According to r2SCAN, an O atom (bonded to 4 In; to 3 In and 1 Zn without the defect; 3.71 Å from the defect) at an O vacancy holding one H (charge +1; as H on metal; the missing O was bonded to 2 In and 2 Ga; nearest metals Ga at 1.8 Å, Ga at 2.1 Å, In at 2.5 Å, In at 2.5 Å and Zn at 3.2 Å) in amorphous multicomponent oxide with In, Ga and Zn cations in a mole ratio of 4:2:3 (remark: not checked against measurements; a learned potential made the glass; without the cell's charged background, about 0.2 eV higher per unit of positive charge; with the core hole its sign may differ) has an O 1s BE shift (initial state only) vs. mean O BE of the defect-free film of 0.01 eV and a ΔE$_B$(O 1s, initial state) with respect to the same site in the defect-free cell of 0.35 eV.

According to r2SCAN, an O atom (bonded to 1 In, 1 Ga and 1 Zn; 2.87 Å from the defect) at an O vacancy (charge 0; the missing O was bonded to 3 Ga; nearest metals Ga at 1.6 Å, Ga at 1.6 Å, Ga at 2.4 Å, Ga at 3.2 Å and Zn at 3.4 Å) in amorphous multicomponent oxide with In, Ga and Zn cations in a mole ratio of 1:2:1 (remark: not checked against measurements; a learned potential made the glass; with the core hole its sign may differ) has an O 1s BE shift (initial state only) vs. mean O BE of the defect-free film of -0.43 eV and a ΔE$_B$(O 1s, initial state) with respect to the same site in the defect-free cell of -0.28 eV.

At the r2SCAN level, an O atom (bonded to 2 Ga and 1 Zn; 3.25 Å from the defect) at an O vacancy (charge 0; the missing O was bonded to 1 Ga and 2 Zn; nearest metals Zn at 1.6 Å, Ga at 1.7 Å, Zn at 1.8 Å, Zn at 2.7 Å and Zn at 3.3 Å) in a-InGaZnO$_4$ (remark: such values missed their lab check; a learned potential made the glass) shows an electric quadrupole coupling constant C_Q of the O-17 nucleus of 5.14 MHz and an EFG asymmetry parameter η of 0.39.

At the ωB97M-V//ωB97X-D3(BJ) level, gaseous Mo(SiH2Cl)Cl4 shows a ground-state spin multiplicity (2S+1) of 2.

At the HSE06 level, P substituting for O (P$_{O}$) in bromellite (BeO) (remark: a further charge may be stable; not checked against measurements) shows a maximum stable charge state of 5 e and a lowest value of q among the stable charge states of -1 e.

At the B2GP-PLYP-D3(BJ)//ωB97X-D3(BJ) level, gaseous OsBr4 (name: osmium tetrabromide) (remark: not checked against measurements; a ground state's spin is unsure) shows a vertical IE of 8.44 eV, an adiabatic ionisation potential (AIP) of 8.46 eV and an EA (adiabatic) of 3.35 eV.

According to r2SCAN+rVV10, a surface Mo atom (bonded to 2 O and 10 Mo, and to Cl of the adsorbate; 1.2 Å below the adsorbate-free surface's top heavy atom; one of 2 alike) beside reacted HfCl4 (split into Cl3Hf (on Mo and O) and Cl (on Mo)) on (110) surface of molybdenum with a 2×1 superstructure of oxygen in threefold hollows at half-monolayer coverage (adsorption density 0.89 nm⁻²) (remark: other products may be lower) has a smallest bond length d(Mo–O) of 1.99 Å, a longest Mo–O bond length of 2.08 Å, a shortest Mo-Mo bond distance of 2.56 Å, a max. Mo-Mo bond distance of 3.19 Å and a Mo–Cl bond length to the adsorbate of 2.89 Å.

At the r2SCAN+rVV10//rev-vdW-DF2 level, *SiCl$_3$CH$_3$ → *CH$_3$ + *SiCl$_3$ on the Si-terminated (112) facet of tetragonal-phase MoSi$_2$ (remark: the same calculation in rev-vdW-DF2 missed its lab check; a lower path, on which other bonds change too, may exist) shows an E$_a$ from the adsorbed reactant of 1.83 eV and a TS energy vs. gas-phase reactant of 1.37 eV.

According to optB88-vdW//rev-vdW-DF2, the reaction AlClF* → AlCl* + F* on Al/Co-terminated CoAl(110) (remark: the same calculation in rev-vdW-DF2 missed its lab check) has an E$_a$ from the adsorbed reactant of 0.64 eV.

At the ωB97M-V//ωB97X-D3(BJ) level, gaseous Cr(OH)⁻ (anion of: hydroxochromium) shows a multiplicity of the electronic ground state of 5.

At the PBE0-D3(BJ) on r2SCAN+rVV10 geometries level, the reaction Mg-O + H2O → Mg-OH + H-O of one molecule with one Mg-O bond in amorphous MgAl2O4 (at one 2.08 Å bond picked as typical, with the attacked Mg bonded to 5 O, and the leaving O to 1 Al and 3 Mg at angles of 89°, 109° and 128° to the bond) (remark: barely checked against measurements; a learned potential made the glass; other bonds change too; probably about 0.2 eV too low, to judge by coupled cluster on molecules; the search is unsure in glasses with a metal) shows an E(TS) − E(free molecule) − E(empty glass) of 1.18 eV.

At the r2SCAN+rVV10//rev-vdW-DF2 level, Al(CH$_3$CH(CH$_3$)O)(C$_2$H$_5$)$_2$ on the Al-terminated γ-TiAl(110) surface (remark: the same calculation in rev-vdW-DF2 missed its lab check on binding energies; some starts fell apart, so it may be short-lived; the slab's lower magnetic state isn't used) shows a harmonic free energy of adsorption at 10 Pa and 200 °C of -0.72 eV, a harmonic free energy of adsorption at 10 Pa and 300 °C of -0.40 eV and a harmonic free energy of adsorption at 10 Pa and 400 °C of -0.08 eV.

At the r2SCAN ΔSCF on r2SCAN+rVV10 geometries level, an N atom (in C6H6N; bonded to H and C, and to Si of the surface) of the adsorbed product of the step OH* + aniline → NHPh* + H2O on low-cristobalite SiO$_2$ (101) facet terminated by single silanols at 4.9/nm² (adsorption density 0.61 nm⁻²) (remark: not checked against measurements; the product may have lower forms) shows a N 1s binding energy shift relative to N bonded to 2 H and C in gas-phase aniline of -0.93 eV, an initial-state part of the N 1s shift (relative to N bonded to 2 H and C in gaseous aniline) of 0.33 eV and a final-state (screening) part of the N 1s shift (relative to N bonded to 2 H and C in gaseous aniline) of -1.26 eV.

At the PBEsol level, a monolayer of GeS isostructural with SnS (nonpolar phase at the polar phase's lattice constants, under +2% biaxial strain) (remark: not checked against measurements) shows a total energy with respect to the polar structure of 147.39 meV per 4-atom cell.

At the r2SCAN+rVV10//rev-vdW-DF2 level, SiO adsorbed on CsCl-type RuSi(110) with Ru/Si termination (remark: the same calculation in rev-vdW-DF2 missed its lab check on binding energies; a pose that displaces a surface atom is lower) shows a harmonic free energy of adsorption at 10 Pa and 200 °C of -1.16 eV, a harmonic free energy of adsorption at 10 Pa and 300 °C of -0.93 eV and a harmonic free energy of adsorption at 10 Pa and 400 °C of -0.71 eV.

According to ωB97M-V/SMD//B3LYP-D4 with no outer waters, the aqueous conversion of [Cu(SO4)(H2O)5] (octahedral, doublet, ligand bound by 1 sulfuryl O) to [Cu(SO4)(H2O)4] (square pyramidal, doublet, ligand bound by 1 sulfuryl O) (balanced by liquid water; ligand, in any protonation state: sulfate) (remark: not checked against measurements) has a standard-state Gibbs free energy change (25 °C) of -3.0 kJ/mol.